Relaxed structures from a DFT study of Ge on Si's site at the Si core of the basal 90° Shockley partial in SiC (P63mc)

They can include metastable forms and reference structures, such as a clean host or a free molecule. Learned potentials proposed many of the starting structures, and made any amorphous part.

The defect in the dipole's cell (C448GeSi447), relaxed in r2SCAN:
896
Lattice="19.5304 -20.1947 -1.4829 17.7455 20.1947 1.5496 0 0 12.3107" pbc="T T T"
C 7.011 -2.979 -0.084
Si 5.333 -2.253 -0.104
C 19.103 -17.97 -0.036
Si 20.901 -17.346 -0.036
C 20.983 -15.451 -0.012
C 15.689 -15.424 -0.015
Si 17.463 -14.802 -0.009
Si 22.776 -14.827 -0.004
C 17.499 -12.908 0.013
C 22.814 -12.922 0.022
Si 15.737 -12.275 0.014
Si 21.041 -12.287 0.02
Si 26.389 -12.315 0.046
C 10.429 -10.413 0.024
C 15.736 -10.395 0.033
C 21.052 -10.391 0.04
Si 13.963 -9.778 0.033
Si 19.272 -9.76 0.041
Si 24.619 -9.748 0.049
C 8.648 -7.95 0.005
Si 10.42 -7.356 0.038
C 31.815 -5.322 0.027
Si 6.935 -4.852 -0.033
Si 28.182 -4.576 0.036
C 33.737 -2.813 -0.008
C 28.175 -2.599 0.001
Si 31.968 -2.154 -0.023
C 26.399 -10.397 0.052
C 13.941 -7.899 0.052
C 19.25 -7.863 0.061
C 24.616 -7.831 0.065
C 29.973 -7.827 0.052
Si 15.696 -7.258 0.061
Si 21.022 -7.231 0.066
Si 26.4 -7.178 0.066
C 10.412 -5.507 0.062
C 15.644 -5.375 0.086
C 20.968 -5.339 0.088
C 26.384 -5.256 0.08
Si 12.139 -4.818 0.085
Si 17.392 -4.727 0.091
Si 22.737 -4.693 0.095
C 12.084 -2.933 0.133
C 17.277 -2.835 0.115
C 22.62 -2.799 0.125
Si 15.481 -2.219 0.125
Si 20.792 -2.187 0.119
Si 26.225 -2.076 0.131
C 20.574 -0.303 0.139
Si 18.768 0.323 0.129
Si 10.321 -2.407 0.156
C 15.255 -0.334 0.153
Si 13.427 0.278 0.198
Si 24.038 0.369 0.196
C 25.829 -0.22 0.296
C 9.897 -0.573 0.453
C 8.309 -0.558 1.1
C 4.438 -2.875 1.447
Si 7.89 -2.391 1.441
Si 2.714 -2.214 1.45
C 2.932 -0.318 1.41
C 29.649 -0.219 1.361
Si 4.759 0.293 1.364
Si 31.421 0.382 1.433
C 4.938 2.184 1.429
Si 6.778 2.768 1.438
Si 18.245 -17.333 1.506
C 23.657 -15.471 1.531
C 18.329 -15.441 1.527
Si 14.833 -14.776 1.528
Si 20.11 -14.812 1.531
C 14.857 -12.893 1.549
Si 7.767 -7.349 1.538
C 7.78 -5.494 1.521
C 31.005 -2.768 1.531
Si 34.67 -2.187 1.524
Si 29.214 -2.062 1.51
C 34.88 -0.292 1.487
Si 36.684 0.332 1.498
C 31.586 2.274 1.499
Si 33.36 2.881 1.511
Si 28.164 3.036 1.532
C 6.82 4.676 1.494
C 28.176 4.881 1.547
Si 29.949 5.455 1.54
Si 10.43 10.437 1.544
C 15.8 12.309 1.53
C 21.1 12.284 1.534
Si 17.585 12.931 1.527
Si 22.871 12.888 1.535
Si 12.243 12.971 1.528
C 17.645 14.824 1.505
C 22.909 14.764 1.511
Si 14.1 15.483 1.502
Si 19.436 15.452 1.5
C 19.555 17.349 1.468
Si 17.812 17.995 1.469
C 20.151 -12.913 1.555
C 25.488 -12.946 1.577
Si 13.092 -12.27 1.551
Si 18.383 -12.283 1.556
Si 23.712 -12.295 1.567
C 13.088 -10.404 1.568
C 18.388 -10.394 1.575
C 23.725 -10.389 1.583
Si 11.313 -9.805 1.566
Si 16.613 -9.764 1.576
Si 21.942 -9.755 1.583
Si 27.291 -9.748 1.594
C 11.302 -7.943 1.577
C 16.588 -7.874 1.597
C 21.928 -7.851 1.602
C 27.296 -7.819 1.601
Si 13.054 -7.297 1.593
Si 18.352 -7.243 1.603
Si 23.707 -7.21 1.607
Si 29.08 -7.172 1.589
C 13.019 -5.423 1.62
C 18.295 -5.355 1.625
C 23.665 -5.31 1.627
C 29.094 -5.238 1.577
Si 9.542 -4.917 1.602
Si 14.752 -4.752 1.629
Si 20.053 -4.714 1.631
Si 30.928 -4.665 1.563
Si 25.446 -4.646 1.63
C 10.51 2.085 1.648
C 21.248 2.23 1.646
C 26.431 2.392 1.638
Si 12.304 2.769 1.647
Si 17.7 2.837 1.64
Si 22.986 2.877 1.645
C 12.237 4.672 1.604
C 17.614 4.726 1.611
C 22.921 4.762 1.611
Si 8.627 5.287 1.561
Si 14.02 5.331 1.603
Si 19.379 5.365 1.607
Si 24.663 5.433 1.596
C 8.636 7.219 1.555
C 13.992 7.239 1.579
C 19.339 7.258 1.583
C 24.643 7.303 1.578
C 29.954 7.324 1.559
Si 12.204 7.864 1.57
Si 17.558 7.879 1.578
Si 22.869 7.895 1.579
Si 28.179 7.924 1.564
C 12.207 9.777 1.551
C 17.551 9.77 1.557
C 22.856 9.767 1.562
Si 15.776 10.407 1.551
Si 21.089 10.397 1.556
Si 26.397 10.382 1.566
C 9.558 -3.086 1.667
C 14.651 -2.859 1.662
C 19.934 -2.821 1.655
C 25.351 -2.745 1.667
Si 12.868 -2.26 1.681
Si 18.125 -2.201 1.656
Si 23.486 -2.157 1.669
C 17.919 -0.316 1.67
C 23.214 -0.279 1.722
Si 16.106 0.309 1.683
Si 21.415 0.339 1.682
C 15.938 2.202 1.65
C 12.577 -0.377 1.764
Si 10.705 0.185 1.892
Si 26.624 0.546 1.879
Si 7.492 0.207 2.747
Si 28.833 0.548 2.824
C 5.62 -0.36 2.874
C 19.104 -17.97 3.042
Si 20.902 -17.346 3.042
Si 6.935 -4.852 3.045
C 7.011 -2.979 2.993
Si 5.333 -2.253 2.974
C 32.247 -0.265 2.983
Si 2.073 0.321 2.958
Si 34.041 0.348 3.024
C 7.685 2.105 2.967
C 2.241 2.213 2.981
C 34.206 2.239 3.048
C 29.006 2.397 3.045
Si 4.056 2.826 2.976
Si 30.767 2.943 3.045
Si 5.93 5.332 3.034
C 14.977 14.839 3.045
C 20.29 14.807 3.044
Si 22.07 15.422 3.041
Si 16.779 15.465 3.04
C 16.897 17.362 3.014
C 20.984 -15.451 3.066
C 15.689 -15.425 3.063
Si 17.462 -14.802 3.069
Si 22.776 -14.827 3.073
C 17.499 -12.908 3.09
C 22.815 -12.921 3.1
Si 15.736 -12.276 3.092
Si 21.041 -12.287 3.098
Si 26.389 -12.315 3.123
C 10.429 -10.413 3.102
C 15.736 -10.396 3.111
C 21.052 -10.391 3.118
C 26.399 -10.397 3.13
Si 13.963 -9.778 3.111
Si 19.272 -9.76 3.118
Si 24.619 -9.748 3.127
C 8.648 -7.95 3.083
C 13.941 -7.899 3.129
C 19.25 -7.863 3.138
C 24.615 -7.831 3.142
C 29.973 -7.826 3.129
Si 10.42 -7.355 3.115
Si 15.696 -7.258 3.138
Si 21.022 -7.231 3.144
Si 26.399 -7.178 3.144
C 10.412 -5.507 3.139
C 31.815 -5.32 3.106
Si 28.18 -4.579 3.115
C 33.739 -2.814 3.07
C 28.17 -2.608 3.082
Si 31.971 -2.152 3.055
Si 9.544 2.692 3.139
C 9.528 4.626 3.118
C 14.935 4.71 3.149
C 25.545 4.834 3.136
C 30.812 4.818 3.072
Si 11.32 5.296 3.133
Si 16.709 5.353 3.145
Si 22.03 5.382 3.145
Si 27.299 5.473 3.094
C 11.31 7.22 3.111
C 16.671 7.251 3.121
C 21.995 7.268 3.122
C 27.294 7.332 3.102
Si 9.53 7.865 3.095
Si 14.885 7.872 3.115
Si 20.219 7.884 3.119
Si 25.519 7.915 3.113
C 9.537 9.788 3.083
C 14.882 9.771 3.093
C 20.207 9.767 3.098
C 25.51 9.775 3.106
Si 13.105 10.415 3.087
Si 18.438 10.403 3.092
Si 23.737 10.387 3.098
C 13.127 12.326 3.07
C 18.458 12.299 3.07
C 23.739 12.26 3.079
Si 14.921 12.943 3.065
Si 20.234 12.918 3.068
C 15.644 -5.375 3.163
C 20.968 -5.339 3.166
C 26.383 -5.258 3.158
Si 12.139 -4.818 3.163
Si 17.392 -4.727 3.169
Si 22.737 -4.693 3.173
C 12.084 -2.933 3.21
C 17.277 -2.835 3.193
C 22.62 -2.799 3.203
Si 10.32 -2.407 3.234
Si 15.481 -2.219 3.203
Si 20.792 -2.187 3.197
Si 26.226 -2.076 3.209
C 15.255 -0.334 3.23
C 20.574 -0.304 3.217
Si 18.768 0.323 3.207
C 13.245 2.17 3.199
C 18.604 2.215 3.183
C 23.866 2.261 3.19
Si 15.019 2.818 3.184
Si 20.356 2.852 3.18
Si 25.569 2.972 3.175
C 20.275 4.738 3.151
Si 13.427 0.278 3.276
Si 24.046 0.37 3.272
C 25.841 -0.22 3.374
C 9.897 -0.573 3.53
C 8.309 -0.558 4.178
C 29.624 -0.195 4.389
Si 4.759 0.293 4.442
C 4.438 -2.876 4.525
Si 7.89 -2.391 4.519
Si 2.714 -2.214 4.527
C 2.932 -0.318 4.488
Si 31.415 0.385 4.504
C 4.938 2.184 4.506
Si 6.778 2.768 4.515
C 19.555 17.349 4.546
Si 17.812 17.995 4.547
C 18.007 19.891 4.519
Si 18.245 -17.333 4.583
C 23.657 -15.471 4.608
C 18.328 -15.441 4.604
Si 14.833 -14.777 4.605
Si 20.11 -14.812 4.609
C 14.857 -12.894 4.627
C 20.151 -12.913 4.632
Si 13.091 -12.271 4.629
Si 18.383 -12.283 4.633
Si 23.712 -12.295 4.645
C 13.088 -10.404 4.646
Si 11.313 -9.804 4.644
Si 7.767 -7.349 4.616
C 7.78 -5.494 4.598
Si 30.925 -4.661 4.641
C 31 -2.76 4.607
Si 34.672 -2.186 4.602
Si 29.209 -2.052 4.579
C 34.885 -0.292 4.567
Si 36.686 0.333 4.577
C 31.586 2.275 4.576
Si 33.361 2.881 4.589
Si 28.165 3.023 4.605
C 6.82 4.676 4.571
C 28.177 4.871 4.62
Si 8.627 5.287 4.639
Si 29.948 5.452 4.617
C 8.636 7.219 4.633
C 29.954 7.322 4.637
Si 12.204 7.864 4.647
Si 28.18 7.924 4.641
C 12.207 9.777 4.628
C 17.551 9.77 4.635
C 22.856 9.767 4.64
Si 10.43 10.437 4.621
Si 15.776 10.407 4.628
Si 21.089 10.397 4.634
Si 26.397 10.382 4.643
C 15.801 12.309 4.607
C 21.1 12.284 4.611
Si 17.585 12.931 4.605
Si 22.871 12.888 4.612
Si 12.243 12.972 4.606
C 17.645 14.824 4.583
C 22.909 14.764 4.588
Si 14.101 15.483 4.58
Si 19.436 15.452 4.578
C 25.488 -12.946 4.655
C 18.388 -10.394 4.653
C 23.725 -10.39 4.661
Si 16.613 -9.765 4.654
Si 21.942 -9.755 4.661
Si 27.291 -9.748 4.672
C 11.302 -7.943 4.655
C 16.588 -7.875 4.674
C 21.928 -7.851 4.68
C 27.296 -7.819 4.679
Si 13.054 -7.297 4.67
Si 18.352 -7.243 4.68
Si 23.707 -7.21 4.685
Si 29.08 -7.172 4.667
C 13.019 -5.423 4.697
C 18.295 -5.355 4.703
C 23.665 -5.311 4.705
C 29.094 -5.238 4.655
Si 9.542 -4.917 4.68
Si 14.752 -4.752 4.707
Si 20.053 -4.714 4.709
Si 25.445 -4.646 4.708
C 9.558 -3.086 4.744
C 14.651 -2.859 4.739
C 19.933 -2.821 4.733
C 25.351 -2.746 4.745
Si 18.125 -2.202 4.733
Si 23.486 -2.157 4.746
C 17.919 -0.316 4.747
C 10.51 2.085 4.726
C 15.938 2.202 4.728
C 21.248 2.23 4.723
C 26.429 2.391 4.716
Si 12.304 2.769 4.725
Si 17.7 2.837 4.718
Si 22.986 2.877 4.722
C 12.237 4.672 4.682
C 17.614 4.726 4.689
C 22.92 4.762 4.688
Si 14.02 5.331 4.681
Si 19.379 5.365 4.685
Si 24.662 5.433 4.674
C 13.992 7.239 4.656
C 19.339 7.258 4.661
C 24.642 7.303 4.655
Si 17.558 7.879 4.656
Si 22.868 7.895 4.657
Si 12.868 -2.26 4.759
C 12.577 -0.377 4.842
C 23.217 -0.279 4.797
Si 16.105 0.309 4.76
Si 21.417 0.339 4.759
Si 10.705 0.185 4.97
Si 26.623 0.545 4.957
Si 7.492 0.207 5.825
Si 28.834 0.549 5.885
C 5.62 -0.36 5.952
Si 2.074 0.321 6.036
C 7.685 2.105 6.045
C 19.104 -17.97 6.12
Si 20.902 -17.346 6.119
C 20.984 -15.451 6.144
C 15.688 -15.425 6.14
Si 17.462 -14.802 6.146
Si 6.935 -4.852 6.123
C 7.011 -2.979 6.071
C 33.738 -2.813 6.147
Si 5.333 -2.253 6.051
Si 31.97 -2.151 6.132
C 32.241 -0.264 6.055
Si 34.039 0.348 6.099
C 2.241 2.213 6.059
C 34.206 2.239 6.125
C 29.007 2.396 6.122
Si 4.056 2.826 6.053
Si 30.767 2.943 6.123
Si 5.93 5.332 6.112
C 13.128 12.327 6.148
C 18.458 12.299 6.147
Si 14.921 12.943 6.143
Si 20.234 12.918 6.146
C 14.977 14.839 6.123
C 20.29 14.807 6.122
Si 22.07 15.422 6.118
Si 16.78 15.464 6.118
C 16.897 17.362 6.092
Si 22.776 -14.827 6.151
C 17.499 -12.908 6.168
C 22.814 -12.921 6.177
Si 15.736 -12.276 6.169
Si 21.041 -12.287 6.176
Si 26.389 -12.315 6.201
C 10.429 -10.413 6.179
C 15.736 -10.396 6.188
C 21.052 -10.391 6.195
C 26.399 -10.397 6.207
Si 13.963 -9.778 6.189
Si 19.272 -9.76 6.196
Si 24.619 -9.748 6.205
C 8.648 -7.95 6.161
C 13.941 -7.899 6.207
C 19.25 -7.863 6.216
C 24.615 -7.831 6.22
C 29.974 -7.827 6.207
Si 10.42 -7.356 6.193
Si 15.696 -7.258 6.216
Si 21.022 -7.231 6.222
Si 26.399 -7.178 6.221
C 10.412 -5.507 6.217
C 15.644 -5.375 6.241
C 20.968 -5.339 6.243
C 26.383 -5.257 6.235
C 31.814 -5.318 6.182
Si 12.139 -4.818 6.24
Si 17.392 -4.727 6.246
Si 28.18 -4.577 6.191
C 28.169 -2.603 6.156
Si 9.544 2.692 6.217
C 9.528 4.626 6.196
C 14.935 4.71 6.226
C 20.275 4.738 6.228
C 25.544 4.834 6.213
C 30.811 4.817 6.15
Si 11.32 5.296 6.211
Si 16.709 5.353 6.223
Si 22.03 5.382 6.223
Si 27.3 5.468 6.169
C 11.31 7.22 6.188
C 16.671 7.251 6.198
C 21.995 7.268 6.199
C 27.294 7.329 6.178
Si 9.53 7.865 6.172
Si 14.885 7.872 6.192
Si 20.219 7.884 6.196
Si 25.519 7.914 6.19
C 9.537 9.788 6.161
C 14.882 9.771 6.171
C 20.207 9.767 6.176
C 25.511 9.775 6.183
Si 13.105 10.415 6.165
Si 18.438 10.403 6.17
Si 23.737 10.387 6.176
C 23.739 12.26 6.157
Si 22.737 -4.693 6.25
C 12.084 -2.933 6.288
C 17.277 -2.835 6.271
C 22.62 -2.799 6.28
Si 10.321 -2.407 6.312
Si 15.481 -2.219 6.28
Si 20.792 -2.187 6.274
Si 26.225 -2.076 6.286
C 15.254 -0.334 6.308
C 20.574 -0.304 6.293
Si 18.768 0.323 6.284
Si 24.045 0.37 6.348
C 13.245 2.17 6.277
C 18.605 2.215 6.261
C 23.865 2.261 6.268
Si 15.019 2.818 6.261
Si 20.356 2.851 6.257
Si 25.568 2.972 6.252
Si 13.427 0.278 6.354
C 25.84 -0.22 6.452
C 9.897 -0.573 6.608
C 8.309 -0.558 7.255
C 29.623 -0.196 7.449
Si 4.759 0.293 7.52
C 4.438 -2.876 7.602
Si 7.89 -2.391 7.597
Si 2.714 -2.214 7.605
C 2.932 -0.318 7.566
C 34.884 -0.292 7.642
Si 31.414 0.384 7.579
C 4.938 2.184 7.584
Si 6.778 2.768 7.593
C 6.82 4.676 7.649
C 19.556 17.349 7.624
Si 17.812 17.995 7.624
C 18.009 19.891 7.598
Si 18.245 -17.333 7.661
C 23.657 -15.471 7.686
C 18.328 -15.441 7.681
Si 14.832 -14.777 7.683
Si 20.11 -14.812 7.686
C 14.856 -12.894 7.705
C 20.151 -12.913 7.71
C 25.488 -12.946 7.732
Si 13.091 -12.27 7.706
Si 18.383 -12.283 7.711
Si 23.712 -12.295 7.722
C 13.088 -10.404 7.723
C 18.388 -10.394 7.731
C 23.725 -10.39 7.739
Si 11.313 -9.805 7.721
Si 16.613 -9.764 7.731
Si 21.942 -9.755 7.739
Si 27.291 -9.748 7.75
C 11.302 -7.943 7.732
Si 7.767 -7.349 7.693
Si 13.054 -7.297 7.748
Si 29.08 -7.173 7.744
C 7.78 -5.494 7.676
C 29.093 -5.239 7.731
Si 30.925 -4.661 7.718
C 31 -2.76 7.684
Si 34.672 -2.186 7.679
Si 29.209 -2.053 7.653
Si 36.686 0.333 7.654
C 31.586 2.274 7.653
Si 33.36 2.881 7.666
Si 28.165 3.022 7.682
C 28.177 4.871 7.697
Si 8.627 5.287 7.716
Si 29.948 5.452 7.694
C 8.636 7.219 7.71
C 13.992 7.239 7.734
C 19.339 7.258 7.739
C 24.642 7.303 7.733
C 29.953 7.321 7.714
Si 12.204 7.863 7.725
Si 17.558 7.879 7.734
Si 22.868 7.895 7.734
Si 28.18 7.924 7.718
C 12.207 9.777 7.706
C 17.551 9.77 7.712
C 22.856 9.767 7.718
Si 10.43 10.437 7.699
Si 15.776 10.407 7.706
Si 21.089 10.397 7.711
Si 26.397 10.382 7.721
C 15.801 12.308 7.685
C 21.1 12.284 7.689
Si 17.585 12.931 7.682
Si 22.871 12.888 7.69
Si 12.243 12.973 7.683
C 17.645 14.824 7.66
C 22.909 14.764 7.666
Si 14.1 15.484 7.658
Si 19.436 15.452 7.655
C 16.588 -7.875 7.752
C 21.928 -7.851 7.757
C 27.296 -7.82 7.756
Si 18.352 -7.243 7.758
Si 23.706 -7.21 7.762
C 13.019 -5.423 7.775
C 18.295 -5.355 7.781
C 23.665 -5.311 7.782
Si 9.542 -4.917 7.757
Si 14.752 -4.752 7.785
Si 20.053 -4.714 7.787
Si 25.445 -4.647 7.785
C 9.558 -3.086 7.822
C 14.651 -2.859 7.817
C 19.933 -2.821 7.811
C 25.35 -2.747 7.821
Si 12.868 -2.26 7.837
Si 18.125 -2.201 7.811
Si 23.485 -2.158 7.823
C 17.919 -0.316 7.825
Si 16.105 0.309 7.838
Si 21.415 0.339 7.836
C 10.51 2.085 7.804
C 15.938 2.202 7.806
C 21.248 2.23 7.801
C 26.428 2.391 7.792
Si 12.304 2.769 7.803
Si 17.7 2.837 7.795
Si 22.985 2.878 7.8
C 12.237 4.672 7.76
C 17.614 4.726 7.767
C 22.92 4.762 7.765
Si 14.02 5.331 7.759
Si 19.379 5.365 7.762
Si 24.662 5.433 7.751
C 12.577 -0.377 7.919
C 23.216 -0.279 7.873
Si 10.705 0.185 8.047
Si 26.622 0.546 8.03
Si 7.492 0.207 8.902
Si 28.834 0.546 8.946
C 5.62 -0.36 9.03
C 7.011 -2.979 9.149
Si 5.333 -2.253 9.129
C 32.244 -0.264 9.13
Si 2.074 0.321 9.113
C 7.685 2.105 9.123
C 2.241 2.213 9.136
Si 4.056 2.826 9.131
C 19.103 -17.97 9.197
Si 20.901 -17.346 9.197
C 20.983 -15.451 9.222
C 15.689 -15.425 9.218
Si 17.462 -14.802 9.223
Si 22.776 -14.827 9.229
C 17.499 -12.908 9.246
Si 15.737 -12.275 9.247
C 8.648 -7.95 9.238
Si 6.935 -4.852 9.2
C 33.739 -2.813 9.224
C 28.167 -2.611 9.229
Si 31.971 -2.151 9.209
Si 34.039 0.348 9.175
C 34.206 2.239 9.203
C 29.006 2.393 9.2
Si 30.766 2.943 9.2
C 30.811 4.817 9.228
Si 5.93 5.332 9.189
Si 27.298 5.473 9.244
Si 9.53 7.865 9.25
C 9.537 9.788 9.238
C 14.882 9.771 9.248
Si 13.105 10.415 9.242
Si 18.438 10.403 9.247
C 13.127 12.327 9.225
C 18.458 12.299 9.225
C 23.739 12.26 9.234
Si 14.921 12.943 9.22
Si 20.234 12.918 9.223
C 14.977 14.84 9.2
C 20.29 14.807 9.199
Si 22.071 15.422 9.196
Si 16.78 15.465 9.195
C 16.897 17.362 9.169
C 22.814 -12.922 9.255
Si 21.041 -12.287 9.253
Si 26.389 -12.315 9.279
C 10.429 -10.413 9.257
C 15.736 -10.395 9.266
C 21.052 -10.391 9.273
C 26.399 -10.397 9.285
Si 13.963 -9.778 9.266
Si 19.272 -9.76 9.274
Si 24.619 -9.748 9.282
C 13.941 -7.899 9.284
C 19.25 -7.863 9.294
C 24.615 -7.831 9.298
C 29.973 -7.826 9.284
Si 10.42 -7.356 9.271
Si 15.696 -7.258 9.294
Si 21.022 -7.231 9.299
Si 26.399 -7.179 9.299
C 10.412 -5.507 9.295
C 15.644 -5.375 9.319
C 20.968 -5.339 9.321
C 26.383 -5.259 9.313
C 31.815 -5.32 9.259
Si 12.139 -4.818 9.318
Si 17.392 -4.727 9.324
Si 22.737 -4.693 9.328
Si 28.179 -4.58 9.267
C 17.277 -2.835 9.348
C 18.604 2.215 9.338
C 23.865 2.261 9.345
Si 9.544 2.692 9.294
Si 15.019 2.818 9.339
Si 20.356 2.852 9.335
Si 25.567 2.974 9.327
C 9.528 4.626 9.274
C 14.935 4.71 9.304
C 20.275 4.738 9.306
C 25.544 4.834 9.291
Si 11.32 5.296 9.289
Si 16.709 5.353 9.3
Si 22.03 5.382 9.3
C 11.31 7.219 9.266
C 16.671 7.251 9.276
C 21.995 7.268 9.277
C 27.293 7.332 9.254
Si 14.885 7.872 9.27
Si 20.219 7.884 9.274
Si 25.519 7.915 9.267
C 20.207 9.767 9.254
C 25.51 9.775 9.261
Si 23.737 10.387 9.254
C 12.084 -2.933 9.366
C 22.62 -2.799 9.357
Si 10.321 -2.407 9.389
Si 15.481 -2.219 9.358
Si 20.792 -2.187 9.352
Si 26.225 -2.081 9.362
C 15.255 -0.334 9.386
C 20.574 -0.303 9.371
Si 13.427 0.278 9.431
Si 18.768 0.323 9.362
Si 24.038 0.37 9.424
C 13.245 2.17 9.355
C 25.835 -0.222 9.524
C 9.897 -0.573 9.686
C 8.309 -0.558 10.333
C 29.635 -0.225 10.484
C 2.932 -0.318 10.643
Si 4.759 0.293 10.597
Si 18.244 -17.334 10.738
C 4.438 -2.875 10.68
Si 7.89 -2.391 10.675
Si 2.714 -2.214 10.683
Si 29.216 -2.063 10.72
C 34.88 -0.292 10.721
Si 36.684 0.333 10.732
Si 31.408 0.382 10.651
C 4.938 2.184 10.662
C 31.583 2.273 10.731
Si 6.778 2.768 10.671
Si 33.358 2.88 10.744
C 6.82 4.676 10.727
C 17.645 14.824 10.738
C 22.909 14.764 10.744
Si 14.101 15.483 10.735
Si 19.436 15.452 10.733
C 19.555 17.349 10.701
Si 17.812 17.995 10.702
C 18.008 19.891 10.676
C 23.657 -15.471 10.764
C 18.328 -15.442 10.759
Si 14.835 -14.773 10.761
Si 20.11 -14.813 10.764
C 14.858 -12.891 10.782
C 20.151 -12.913 10.788
C 25.488 -12.946 10.81
Si 13.092 -12.27 10.784
Si 18.383 -12.283 10.788
Si 23.712 -12.295 10.8
C 13.088 -10.404 10.801
C 18.388 -10.394 10.808
C 23.725 -10.39 10.817
Si 11.313 -9.805 10.799
Si 16.613 -9.764 10.809
Si 21.942 -9.755 10.816
Si 27.291 -9.748 10.827
C 11.302 -7.943 10.81
C 16.588 -7.875 10.829
C 21.928 -7.851 10.835
C 27.296 -7.82 10.834
Si 7.767 -7.349 10.771
Si 13.054 -7.297 10.826
Si 18.352 -7.243 10.836
Si 23.707 -7.21 10.84
Si 29.08 -7.172 10.823
C 7.78 -5.494 10.754
C 29.093 -5.238 10.809
Si 9.542 -4.917 10.835
Si 30.928 -4.666 10.796
C 31.005 -2.768 10.761
Si 34.67 -2.187 10.757
Si 28.166 3.035 10.757
C 12.237 4.672 10.837
C 17.614 4.726 10.844
C 22.921 4.762 10.843
C 28.175 4.88 10.771
Si 8.627 5.287 10.794
Si 14.02 5.331 10.836
Si 19.379 5.365 10.84
Si 24.663 5.433 10.829
Si 29.948 5.454 10.772
C 8.636 7.219 10.788
C 13.992 7.239 10.812
C 19.339 7.258 10.816
C 24.643 7.303 10.811
C 29.954 7.323 10.792
Si 12.204 7.864 10.803
Si 17.558 7.879 10.812
Si 22.868 7.895 10.812
Si 28.179 7.924 10.795
C 12.207 9.777 10.783
C 17.551 9.77 10.79
C 22.856 9.767 10.795
Si 10.43 10.437 10.777
Si 15.776 10.407 10.784
Si 21.089 10.397 10.789
Si 26.397 10.382 10.799
C 15.801 12.309 10.763
C 21.1 12.284 10.767
Si 17.585 12.931 10.76
Si 22.871 12.888 10.768
Si 12.243 12.972 10.761
C 13.019 -5.423 10.853
C 18.295 -5.355 10.858
C 23.665 -5.311 10.86
Si 14.752 -4.752 10.862
Si 20.053 -4.714 10.864
Si 25.446 -4.647 10.863
C 9.558 -3.086 10.9
C 14.652 -2.859 10.895
C 19.934 -2.821 10.888
C 25.351 -2.746 10.9
Si 12.868 -2.26 10.914
Si 18.125 -2.201 10.889
Si 23.485 -2.157 10.901
C 17.919 -0.316 10.903
Si 16.106 0.309 10.915
Si 21.415 0.339 10.914
C 10.51 2.085 10.881
C 15.938 2.202 10.883
C 21.248 2.23 10.879
C 26.429 2.392 10.87
Si 12.304 2.769 10.88
Si 17.7 2.837 10.873
Si 22.985 2.878 10.878
C 12.577 -0.377 10.997
C 23.215 -0.278 10.951
Si 10.705 0.185 11.125
Si 26.576 0.548 11.1
Si 7.492 0.207 11.98
C 5.62 -0.36 12.108
Ge 28.785 0.532 12.053
C 32.231 -0.265 12.208
Si 2.073 0.321 12.191
C 7.685 2.105 12.2
C 2.241 2.213 12.214
Si 4.056 2.826 12.209
C 16.897 17.362 12.247
Si 34.033 0.348 12.253
C 34.204 2.238 12.28
C 29.008 2.456 12.281
Si 30.77 2.951 12.278
C 30.816 4.824 12.306
Si 5.93 5.332 12.267
Si 27.3 5.471 12.325
C 11.31 7.22 12.344
C 27.294 7.331 12.333
Si 9.53 7.865 12.328
Si 14.885 7.872 12.348
Si 25.519 7.915 12.346
C 9.537 9.788 12.316
C 14.882 9.771 12.326
C 20.207 9.767 12.331
C 25.511 9.775 12.339
Si 13.105 10.415 12.32
Si 18.438 10.403 12.325
Si 23.737 10.387 12.332
C 13.127 12.326 12.302
C 18.458 12.299 12.303
C 23.739 12.26 12.312
Si 14.921 12.943 12.298
Si 20.234 12.918 12.301
C 14.977 14.839 12.278
C 20.29 14.807 12.277
Si 22.07 15.422 12.274
Si 16.779 15.465 12.273
C 13.245 2.17 12.432
C 18.605 2.215 12.416
C 23.865 2.261 12.423
Si 9.544 2.692 12.372
Si 15.019 2.818 12.417
Si 20.356 2.852 12.413
Si 25.568 2.973 12.41
C 9.528 4.626 12.351
C 14.935 4.71 12.382
C 20.275 4.738 12.384
C 25.545 4.834 12.369
Si 11.32 5.296 12.366
Si 16.709 5.353 12.378
Si 22.03 5.382 12.378
C 16.671 7.251 12.354
C 21.996 7.268 12.355
Si 20.219 7.884 12.352
C 18.008 19.891 13.753
